Computed values

- orthorhombic GeSi$_2$N$_4$ in Imma, #74: DFT (PBEsol) minimum optical phonon frequency ω$_{min}$ at the Γ point (imaginary modes negative) 171.0 cm-1, average electronic part of the relative permittivity 5.804, directionally averaged long-wavelength refractive index 2.409
- orthorhombic SnGeO$_4$ in Cmmm, #65, [001]–[010] shear strain: +3.6%: MACE-MPA-0 (machine-learned potential) minimum optical phonon frequency ω$_{min}$ at the Γ point (imaginary modes negative) 123.4 cm-1
- alpha-Bi$_2$Se$_3$: r2SCAN+rVV10 minimum optical phonon frequency ω$_{min}$ at the Γ point (imaginary modes negative) 40.20 cm-1
- BN, 2D sheet, +2.25% in-plane biaxial strain: DFT (PBEsol) minimum optical phonon frequency ω$_{min}$ at the Γ point (imaginary modes negative) 807.6 cm-1
- orthorhombic WTiO$_4$ in Cmmm, #65: DFT (LDA) minimum optical phonon frequency ω$_{min}$ at the Γ point (imaginary modes negative) 138.7 cm-1
- CuPt-ordered In$_2$PAs: DFT (LDA) minimum optical phonon frequency ω$_{min}$ at the Γ point (imaginary modes negative) 46.72 cm-1
- Hf2ZrTiSi4 in Pm: PET-MAD-S 1.6 (machine-learned potential) minimum optical phonon frequency ω$_{min}$ at the Γ point (imaginary modes negative) 117.1 cm-1
- hcp Ru in P63/mmc: GFN1-xTB (tight binding) minimum optical phonon frequency ω$_{min}$ at the Γ point (imaginary modes negative) 157.4 cm-1